the gas-phase ligand exchange Ti(CH3)Cl3 + AlH(CH3)2 → TiH(CH3)Cl2 + Al(CH3)2Cl; r2SCAN-D4//ωB97X-D3(BJ) (remark: not checked against measurements); enthalpy change from reactants to products at 298 K 26.4 kJ/mol
wurtzite AlN (P63mc), Al on N's site, net spin 3 μB at charge +1 and 2 μB at charge 0; HSE06 (remark: such values missed their lab check); 0 K emission peak width (FWHM) for capture of a VBM hole by the 0 charge state 0.49 eV
monoclinic zirconia, As-for-O substitution (AsO), O site type: 3 × Zr at mean 2.09 Å, spin polarization 1 μB at q = +6 and 0 μB at q = +5, metastable minimum used for q = +5; HSE06 (remark: it has rearranged away from the named sites; one charge is never the lowest (negative U); an unsure charge correction; such values missed their lab check); structural relaxation energy of the q = +6 state from the atomic positions of the q = +5 state 1.29 eV; HR factor, q = +6, starting at the q = +5 geometry 40; ħΩ (charge +6, +6/+5 configuration coordinate) 27 meV; structural relaxation energy of the q = +5 state from the atomic positions of the q = +6 state 1.54 eV; HR factor, q = +5, starting at the q = +6 geometry 46; ħΩ (charge +5, +6/+5 configuration coordinate) 30 meV
Ga-Zn-O in the amorphous phase (Ga:Zn at. ratio 1:2), Zn atom (bonded to 4 O; 3.78 Å from the defect) at interstitial H (charge -1; as a hydroxyl; nearest metals Ga at 2.4 Å, Ga at 2.5 Å, Zn at 2.8 Å, Ga at 2.8 Å and Zn at 3.3 Å); r²SCAN (remark: not checked against measurements; a learned potential made the glass; it may ionize in a larger cell; metals trap two of the electrons, and in HSE06 such forms are almost never as stable as charge +1; includes a lasting rearrangement of the glass; without the cell's charged background, about 0.2 eV higher per unit of positive charge; with the core hole its sign may differ); Zn 1s binding energy shift in the initial-state approximation, relative to the Zn mean in the pristine film 0.07 eV; initial-state contribution to the Zn 1s binding energy shift, referenced to the same atom with no defect present 0.15 eV
bilayer of GaSe-type GaInS2 (S-Ga-In-S from the bottom) on GaSe-type GaInS2 (S-In-Ga-S from the bottom) sliding from AbbA BccB to AbbA CaaC stacking, stacking written from the bottom layer up, anion sites capitalized; LDA (remark: not checked against measurements); energy per unit length of a shear soliton (FK model) 0.742 eV/nm; tensile-type domain boundary energy (Frenkel-Kontorova) 1.230 eV/nm; domain wall (DW) width (tensile type, Frenkel-Kontorova estimate) 5.84 nm
a-InGaZnO (In:Ga:Zn = 2:1:3), O atom (bonded to 2 In, 1 Ga and 1 Zn; 2.66 Å from the defect) at an O vacancy holding two H (charge 0; as two H on metals; the missing O was bonded to 2 In and 2 Zn; nearest metals In at 2.2 Å, In at 2.2 Å, Zn at 2.4 Å, Zn at 3.1 Å and Zn at 3.1 Å); HSE06 on r2SCAN geometries (remark: such values missed their lab check; a learned potential made the glass); ¹⁷O QCC (C_Q) -2.71 MHz
unsupported 6-cation-layer slab model of the rutile (P42/mnm) GeO₂ (110) surface, 2×1 cell, bare, 2 La_Ge + 1 V_O per 36 Å² cell, dopants in the second cation layer; r2SCAN on r2SCAN+rVV10 geometries (remark: not checked against measurements); solution energy (taking up hexagonal La2O3 and giving off rutile GeO2) 0.496 eV per La; vacuum-level step change ΔΔE_vac (doped minus undoped, dopant side minus opposite side) -1.60 eV
decomposition of adsorbed RhCl(PF₃)₂ to adsorbed RhCl(PF₃) and adsorbed PF₃ on Rh(211) with 5.6 preadsorbed Al atoms per nm², slab cell with a surface area of 1.78 nm²; rev-vdW-DF2 (remark: this method missed its lab check on clean surfaces' barriers); ETS − E(gas-phase reactant) -3.50 eV